one-shot HSE06 on r²SCAN+rVV10 orbitals and geometries predicts that an m-Hf0.5Zr0.5O2 (-111) slab in vacuum (P21/c, 2 cation layers) (Hf and Zr ordered on alternating planes, unpassivated) (remark: not checked against measurements) has a specific surface energy (mean of both faces) of 1.1 J/m2 and a relative energy with the bulk monoclinic (P21/c) phase set to zero of 723.1 meV per cation. r²SCAN+rVV10 predicts that an unsupported w-ZnO(10-10) film (P6_3mc, 6 cation layers) ((2×1) surface cell of 34 Å², 2 HCl adsorbed per side) (remark: not checked against measurements) has a specific surface energy (mean of both faces, relative to the crystal and free HCl at 0 K) of -0.7 J/m2, a ΔE vs. bulk WZ (P63mc) + free HCl at 0 K of -114.9 meV per cation and an adsorption energy per HCl relative to the bare film (negative if favorable) of -2.045 eV. RPBE//rev-vdW-DF2 predicts that a (110)-oriented surface of cubic Mo3Si (trimolybdenum silicide) (space group Pm-3n) (outer planes as cut: Si2/Mo2/Mo2/Mo2 at depths of 0.0/0.9/1.7/2.6 Å) (remark: not checked against measurements) has a specific surface energy (at mid-range chemical potentials) of 1.9 J/m2. r²SCAN+rVV10 predicts that a T-phase (P42/nmc) HfO2 (101) film with 5 layers of metal ions and vacuum on both sides (1 oxygen per 45 Å² of each face exchanged for 2 fluorine apiece, indices for lattice parameters 3.6, 3.6 and 5.2 Å) (remark: not checked against measurements; it may have no barrier to the lower form; only metastable) has a specific surface energy (mean of both faces, relative to the crystal and free HF and H2O at 0 K) of 0.6 J/m2, a ΔE vs. bulk m-phase (P21/c) and free HF and H2O at 0 K of 296.5 meV per cation, a ΔE_rxn per O exchanged for 2 F (clean-slab reference, HF consumed, H2O formed, negative if favored) of -2.657 eV, an E_rel with respect to the lowest minimum located for this film of 14 meV per cation, a magnitude of the vacuum-level step across the film of 0.00 eV and an ionisation potential shift relative to the clean slab (measured from the bulk valence band maximum, averaged over the two faces) of 0.76 eV. PBEsol on r²SCAN+rVV10 geometries gives a Pca2_1 ZrO2 (110) slab in vacuum (8 cation layers) (polar axis along c, 3 O per surface replaced by 2 F each, per 37 Å² cell) (remark: not checked against measurements; it may have no barrier to the lower form; only metastable) a specific surface energy (mean of both faces, relative to the crystal and free HF and H2O at 0 K) of -0.8 J/m2, a ΔE vs. bulk m-phase (P21/c) and free HF and H2O at 0 K of -170.7 meV per cation, a ΔE_rxn per O exchanged for 2 F (clean-slab reference, HF consumed, H2O formed, negative if favored) of -1.775 eV and a magnitude of the vacuum-level step across the film of 0.12 eV. LDA on r²SCAN+rVV10 geometries predicts that an unsupported w-AlN(10-10) film (P6_3mc, 6 cation layers) (clean slab with optimized in-plane lattice vectors, areas as cleaved) (remark: not checked against measurements) has a specific surface energy (mean of both faces) of 2.5 J/m2, an E − E_bulk(wurtzite, P63mc) of 394.3 meV per cation and a magnitude of the vacuum-level step across the film of 0.00 eV. r²SCAN+rVV10//rev-vdW-DF2 predicts that the (011) surface of Rh2Si (space group Pnma) (outer planes as cut: Rh2/Si2/Si2/Rh2 at depths of 0.0/0.1/1.1/1.3 Å, axes: 5.5 × 3.9 × 7.4 Å) (remark: not checked against measurements) has a specific surface energy (at mid-range chemical potentials) of 2.5 J/m2. HSE06 on r²SCAN+rVV10 geometries gives a freestanding anatase (I41/amd) TiO2 (001) slab with 8 cation layers (nothing adsorbed on either face) (remark: not checked against measurements) a specific surface energy (mean of both faces) of 1.1 J/m2 and a magnitude of the vacuum-level step across the film of 0.00 eV. r²SCAN+rVV10 gives the 6-cation-layer CeO2(111) slab (fluorite, Fm-3m) in vacuum (nothing adsorbed on either face) (remark: not checked against measurements) a specific surface energy (mean of both faces) of 1.1 J/m2, an energy relative to the bulk cubic (fluorite, Fm-3m) phase of 280.1 meV per cation and a magnitude of the vacuum-level step across the film of 0.00 eV. r²SCAN on r²SCAN+rVV10 geometries predicts that an unsupported 6-cation-layer slab model of the (11-20) surface of α-Ga2O3 (corundum, R-3c) (reference cell for hkl: 5.0 × 5.0 × 13.4 Å, adsorbate loading per face: 2 HF per 39 Å²) (remark: not checked against measurements) has a specific surface energy (mean of both faces, relative to the crystal and free HF at 0 K) of 0.0 J/m2, an energy relative to the bulk β (C2/m) phase and free HF at 0 K of 19.4 meV per cation, an energy of the crystal that it was cut from relative to the bulk β (C2/m) phase of 28.6 meV per cation and an adsorption energy per HF relative to the bare film (negative if favorable) of -2.019 eV. optB88-vdW//rev-vdW-DF2 gives the (100) surface of TiSi (space group Pnma) (outer planes as cut: Ti/Si/Si/Ti at depths of 0.0/0.9/1.4/2.3 Å, axes: 6.5 × 3.6 × 5.0 Å) (remark: not checked against measurements) a specific surface energy of 2.5 J/m2. r²SCAN+rVV10//rev-vdW-DF2 predicts that a (110)-oriented surface of tetragonal ZrAl3 (zirconium trialuminide) (space group I4/mmm) (outer planes as cut: Al4/Al2Zr2/Al4/Al2Zr2 at depths of 0.0/1.4/2.8/4.3 Å, axes: 4.0 × 4.0 × 17.3 Å) (remark: not checked against measurements) has a specific surface energy (at mid-range chemical potentials) of 1.5 J/m2.